Computed values

[r2SCAN meta-GGA] amorphous phase of In-Ga-Zn-O with 2:3:1 cation stoichiometry, O atom (bonded to 1 In and 2 Ga; to 2 In and 1 Ga without the defect; 2.82 Å from the defect) at interstitial H (charge -1; as a hydroxyl; nearest metals Ga at 2.3 Å, Ga at 2.4 Å, In at 2.7 Å, In at 2.8 Å and In at 3.0 Å) (remark: such values missed their lab check; a learned potential made the glass; metals trap two of the electrons, and in HSE06 such forms are almost never as stable as charge +1; includes a lasting rearrangement of the glass): oxygen-17 quadrupolar coupling C_Q = 5.15 MHz, η (EFG) = 0.42
[PBEsol ΔSCF on r²SCAN+rVV10 geometries] pristine Pd(111), C atom (bonded to 3 H and Si; one of 3 alike) of intact adsorbed SiMe3(NMe2), coverage 0.95 per nm² (remark: its lab check passed, but had no case like this): C 1s BE (vs. EF, one-point calibration to experiment) = 283.63 eV
[r2SCAN meta-GGA] amorphous In-Zn mixed oxide with a molar In-to-Zn ratio of 1:3, Zn atom (bonded to 4 O; 3.99 Å from the defect) (the higher in coupling of 2 such) at an O vacancy with one H 3.9 Å away (charge -1; as H on metal; the missing O was bonded to 1 In and 3 Zn; the metals nearest to the vacant site are Zn at 1.5 Å, Zn at 1.7 Å, Zn at 1.8 Å, Zn at 2.6 Å and Zn at 2.9 Å) (remark: such values missed their lab check; a learned potential made the glass; metals trap two of the electrons, and in HSE06 such forms are almost never as stable as charge +1): ⁶⁷Zn quadrupolar coupling constant C_Q = -18.6 MHz, η (EFG) = 0.45
[r²SCAN+rVV10] LaCl3 (10-10), top La atom (originally bonded to 8 Cl) carrying 3 Br (the surface has 3 Cl fewer), 1.96 nm² cell: atomic charge of La from Bader analysis = 2.10 e, Σq_Bader over the ligands = -2.01 e, La atom outward displacement = 0.04 Å, minimum bond length of the La atom to the surface = 2.89 Å, residual coordination number of the La atom to the surface = 5
[HSE06 on r²SCAN+rVV10 geometries] monolayer boron phosphide on a polar monolayer of α-In2Se3-type Ga2S3, 2×2 on √3×√3 cells, rotated by 30°, the polar layer strained to fit, the polar layer's dipole away from boron phosphide, which lies on its sixfold side (remark: not checked against measurements): valence band offset (boron phosphide's edge minus the polar layer's) = 2.047 eV, valence band edge of boron phosphide relative to the vacuum below the polar layer = -4.051 eV
[rev-vdW-DF2] CH3CH2O on Cl-precovered Ir(111) (7.8 Cl/nm²), 1.03 nm² cell (remark: this method missed its lab check on clean surfaces; the layer rearranges into a higher form than its reference, and a lower one may exist; the search may have missed a lower arrangement of the layer): energy of formation from CH4(g), H2O(g) and H2(g) = 2.10 eV, ΔE_ads relative to the clean surface (positive = weaker adsorption) = 0.62 eV
[PBE0-D3(BJ)//ωB97X-D3(BJ)] gas-phase dissociative ionization e⁻ + P(NMe2)2 → P(NMe2) + NMe2⁺ (rearranged) + 2 e⁻ (remark: not checked against measurements): thermochemical threshold Eth(0 K) = 8.62 eV
[optB88-vdW//rev-vdW-DF2] reaction iPr-dad* → CH3CH(CH3)NCHCNCH(CH3)CH3* + H* on Co/Si-terminated CoSi2(110), iPr-dad: 1,4-diisopropyl-1,4-diazabutadiene (remark: the same calculation in rev-vdW-DF2 missed its lab check): activation energy from the adsorbed reactant = 0.55 eV, transition-state energy relative to the gas-phase reactant = -2.19 eV
[HSE06 on r²SCAN geometries] amorphous In-Ga-Zn oxide (In:Ga:Zn = 3:2:1), Ga atom (bonded to 5 O; 2.99 Å from the defect) at interstitial H (charge -1; as H on metal; nearest metals In at 1.8 Å, In at 1.9 Å, Ga at 2.9 Å, Ga at 3.0 Å and Ga at 3.1 Å) (remark: such values missed their lab check; a learned potential made the glass; usually not the lowest form at this charge; includes a lasting rearrangement of the glass): nuclear quadrupole coupling constant C_Q of ⁷¹Ga = -23.5 MHz
[G0W0@ωB97X-D3(BJ)//ωB97X-D3(BJ)] gaseous HCHO, name: formaldehyde: EB of occupied level 1 (numbered from the HOMO, degenerate levels grouped) = 11.0 eV, EB of occupied level 2 (numbered from the HOMO, degenerate levels grouped) = 14.7 eV, EB of occupied level 3 (numbered from the HOMO, degenerate levels grouped) = 16.3 eV, EB of occupied level 4 (numbered from the HOMO, degenerate levels grouped) = 17.6 eV
[r²SCAN+rVV10] hydroxylated bixbyite Y2O3(111), with 3.1 bridging OH per nm², surface Y atom (bonded to 5 O, and to O of the adsorbate; 1.5 Å below the adsorbate-free surface's top heavy atom) beside reacted EtOH (split into C2H5O (on Y) and H (on O)), coverage 0.52 per nm² (remark: other products may be lower): d_min(Y–O) = 2.18 Å, longest Y–O bond length = 2.49 Å, Y–O bond length to the adsorbate = 2.19 Å
[r2SCAN meta-GGA] monoclinic ZrO2 (P21/c), Ag on Zr's site, net spin 0 μB at charge +1 and 1 μB at charge 0 (remark: the same atoms are lower as another defect; the spin is unsure; one charge is never the lowest (negative U)): ΔQ (+1/0) = 3.73 amu^½ Å, maximum ionic displacement between the +1 and 0 charge states = 0.65 Å
[DFT-LDA] tetragonal (P42/nmc) HfO2 with Al on 3.12% of the cation sites, Y on 3.12% of the cation sites and compensating vacancies on 1.56% of the O sites, stress-free, one quasi-random Hf30AlYO63 cell (remark: not checked against measurements; the tetragonal cell is distorted, and is tetragonal only on average): pseudocubic lattice parameter, shortest axis = 5.019 Å, intermediate pseudocubic lattice constant = 5.031 Å, longest pseudocubic lattice constant = 5.110 Å
[HSE06 on r²SCAN+rVV10 geometries] antipolar orthorhombic Hf0.5Zr0.5O2 (space group Pbca) in which scandium substitutes for 6.25% of the cations and hydrogen for 3.12% of the anions, stress-free, one quasi-random Hf15Zr15Sc2O62H2 cell (remark: not checked against measurements): calculated band gap (counting any defect levels) = 5.54 eV
[RPBE-D3//r²SCAN+rVV10] SiMe3(NHSiMe3) adsorbed on bare β-Si3N4(0001), coverage 0.67 per nm², reacted: split into Si2C5H16N (on N and Si) and CH3 (on Si), 1 Si-C bond opened (remark: not checked against measurements; the surface is metastable, as it has a lower form; other products may be lower): reactive chemisorption energy, gas-phase reference (negative = exothermic) = -4.78 eV
[r2SCAN meta-GGA] InP (F-43m, cubic), ordered alloy formed by replacing 1 out of every 8 In atoms with Be, neutral In7BeP8 cell of symmetry F-43m, in shear on (111) along [11-2], other stresses relaxed (remark: not checked against measurements; earlier instabilities weren't tested): Δτ_ideal/τ_ideal(pure host) = 3.9 %
[r2SCAN meta-GGA] amorphous phase of In-Ga-Zn-O with 5:1:6 cation stoichiometry, O atom (bonded to 1 In and 2 Zn; 3.64 Å from the defect) at interstitial H (charge -1; as a hydroxyl; nearest metals Zn at 2.5 Å, Zn at 2.6 Å, Ga at 2.6 Å, Zn at 2.7 Å and Zn at 3.0 Å) (remark: not checked against measurements; a learned potential made the glass; it may ionize in a larger cell; metals trap two of the electrons, and in HSE06 such forms are almost never as stable as charge +1; includes a lasting rearrangement of the glass; without the cell's charged background, about 0.2 eV higher per unit of positive charge; with the core hole its sign may differ): initial-state oxygen 1s core-electron binding energy minus its mean value in the film without defects = 0.12 eV, initial-state ΔBE(O 1s) vs. the same atom without the defect = 0.31 eV
[r2SCAN meta-GGA] amorphous Ga-Zn oxide (Ga:Zn = 1:1), O atom (bonded to 1 Ga and 3 Zn; 3.44 Å from the defect) at interstitial H (charge -1; as a hydroxyl; nearest metals Zn at 2.4 Å, Ga at 2.5 Å, Ga at 2.6 Å, Zn at 2.7 Å and Ga at 3.0 Å) (remark: such values missed their lab check; a learned potential made the glass; metals trap two of the electrons; includes a lasting rearrangement of the glass): oxygen-17 quadrupolar coupling C_Q = -3.35 MHz, η (EFG) = 0.80
[HSE06 on r²SCAN geometries] a-In2O3, O atom (bonded to 3 In; 2.80 Å from the defect) at interstitial H (charge -1; as a hydroxyl; nearest metals In at 2.6 Å, In at 2.7 Å, In at 2.7 Å, In at 2.9 Å and In at 3.5 Å) (remark: such values missed their lab check; a learned potential made the glass; it may ionize in a larger cell; metals trap two of the electrons, and in HSE06 such forms are almost never as stable as charge +1; includes a lasting rearrangement of the glass): oxygen-17 quadrupolar coupling C_Q = -4.62 MHz
[HSE06 on r²SCAN geometries] amorphous In-Zn oxide (In:Zn = 2:1), In atom (bonded to 5 O and 1 H; to 6 O without the defect; 2.20 Å from the defect) at an O vacancy holding one H (charge +1; as H on metal; the missing O was bonded to 4 In; nearest metals In at 2.1 Å, In at 2.2 Å, In at 2.4 Å, In at 2.8 Å and Zn at 3.7 Å) (remark: such values missed their lab check, which had only other elements; a learned potential made the glass; the structure isn't a minimum in HSE06): ¹¹⁵In quadrupole coupling C_Q (eQV_zz/h) = 315 MHz
[PBEsol ΔSCF on r²SCAN+rVV10 geometries] (101) facet of SiO2 in the α-cristobalite phase capped with 4.9 OCH3 per nm², C atom (in C6H6N; bonded to 2 C and N) of reacted aniline (split into C7H9N (with CH3 from the slab, with no bond to the surface) and H (on O)), coverage 0.61 per nm² (remark: not checked against measurements; other products may be lower): C 1s binding energy minus that of C attached to N and 2 C in gas-phase C₆H₅NH₂ = -1.05 eV
[ωB97M-V/SMD//B3LYP-D4] third transition state in the aqueous oxidation of the Si-H bond of SiF3-H by ClO⁻, 3 further explicit waters, etchant at 1 mol/L, multistep oxidation; at this point: H-O forms, Si-H breaks and O-Cl breaks: WBI(Si–H_leaving) = 0.50, IAO partial charge of the central Si = 1.81 e, IAO atomic charge on the departing H atom = -0.17 e
[binary-encounter-Bethe (BEB) theory on G0W0 levels//ωB97X-D3(BJ)] gaseous HfMe4, name: tetramethylhafnium (remark: not checked against measurements): ⟨σ_ion v⟩ for Maxwellian electrons at kT_e = 2 eV = 6e-16 m³/s, ⟨σ_ion v⟩ for Maxwellian electrons at kT_e = 3 eV = 4.7e-15 m³/s, ⟨σ_ion v⟩ for Maxwellian electrons at kT_e = 5 eV = 2.9e-14 m³/s, ⟨σ_ion v⟩ for Maxwellian electrons at kT_e = 10 eV = 1.4e-13 m³/s
[PBEsol on HSE06 geometries] monoclinic HfO2, lanthanum–sulfur complex (La_Hf–S_O), charge 0, spin 1/2, on the O site with 3 Hf at a mean 2.08 Å, about C1 symmetry (remark: this charge is never the stable one): net unpaired spin on all hafnium atoms combined = 0.02 electrons, net unpaired spin on all lanthanum atoms combined = 0.03 electrons, net unpaired spin on all oxygen atoms combined = 0.46 electrons, net unpaired spin on all sulfur atoms combined = 0.50 electrons
[r2SCAN meta-GGA] cubic Al3Sc (Pm-3m, cubic), L12 structure, in shear on (111) along [-1-12], other stresses relaxed: ε⊥ (normal to the slip plane) at shear strain γ = 1.4% = 0.0 %, ε⊥ (normal to the slip plane) at shear strain γ = 3.5% = 0.1 %, ε⊥ (normal to the slip plane) at shear strain γ = 7% = 0.5 %, ε⊥ (normal to the slip plane) at shear strain γ = 10.5% = 1.3 %, ε⊥ (normal to the slip plane) at shear strain γ = 14% = 2.6 %, ε⊥ (normal to the slip plane) at shear strain γ = 17.5% = 4.0 %
[RPBE on r²SCAN geometries] orthorhombic Mo2C (Pbcn, orthorhombic), lithium-for-molybdenum substitution (Li_Mo) (remark: not checked against measurements): solution energy of Li relative to bulk Li and bulk Mo = 0.70 eV
[HSE06 on r²SCAN geometries] P63mc GaN containing 1.2×10²¹ cm⁻³ of As_N substitutional defects (2.78% of N sites), periodic array of neutral dopants, at the undoped r2SCAN lattice, no spin-orbit coupling (remark: not checked against measurements; the valence band edge is ill-defined): doping-induced shift of the lowest VBM-derived level = -0.193 eV, spectral weight carried by the lowest component of the split valence band maximum = 64 %, dopant-induced energy shift of the second-lowest-lying state split from the valence-band edge = 0.632 eV, spectral weight of the second-lowest sublevel of the split valence band edge = 31 %
[r2SCAN meta-GGA] amorphous In-Ga mixed oxide with a molar In-to-Ga ratio of 2:1, O atom (neighbours In at 2.09 Å (which has 4 O), In at 2.11 Å (6 O), In at 2.29 Å (5 O), In at 2.49 Å (7 O); 2.86 Å from the defect) at an O vacancy holding two H (charge 0; as two H on metals; the missing O was bonded to 2 In and 2 Ga; nearest metals In at 1.9 Å, Ga at 2.1 Å, In at 2.1 Å, Ga at 2.9 Å and Ga at 3.4 Å) (remark: not checked against measurements; a learned potential made the glass; includes a lasting rearrangement of the glass; with the core hole its sign may differ): initial-state oxygen 1s core-electron binding energy minus its mean value in the film without defects = -0.62 eV, initial-state ΔBE(O 1s) vs. the same atom without the defect = -0.39 eV
[r²SCAN+rVV10] otherwise H-covered diamond(111), reaction SiH3* → SiH2* + H* (decomposition of an adsorbed fragment; the group's H moves to a surface C atom that is two bonds from its site) at two neighbouring top atoms (C-SiH3 and bare C), 0.88 nm² cell: new H-C bond length in the product = 1.11 Å
[r2SCAN meta-GGA] tetragonal TiAl3 (I4/mmm, tetragonal), argon hopping between interstitial positions, at rest Ar takes a site of Al and pushes that atom out, at the highest saddle for diffusion within the (001) plane, Ar next to 4 Al and 2 Ti, host Al displaced off the lattice sites: net Bader charge of argon = -0.56 e, Bader atomic volume of argon = 16.2 Å³
[HISS] substitutional F on the O site in amorphous In-Zn-O (In:Zn = 1:2) (remark: a learned potential made the glass; not checked against measurements): standard deviation σ of the site-resolved reaction energies for filling oxygen vacancies of charge +2 from ½F2 to give defects of charge +1 with the Fermi level at the bottom of the conduction band = 0.87 eV
[harmonic transition-state theory on r²SCAN+rVV10//rev-vdW-DF2] reaction AlH3(N(CH3)3)* → AlH3* + N(CH3)3* on Mo(110) precovered with 2.3 (Cp) per nm², 1.75 nm² cell (remark: the same calculation in rev-vdW-DF2 missed its lab check on clean surfaces' barriers; may be too fast, as any rise to the separated fragments isn't counted): log10 γ (reaction probability per gas-phase collision with the surface, no blocking by the layer, 300 °C) = 0.0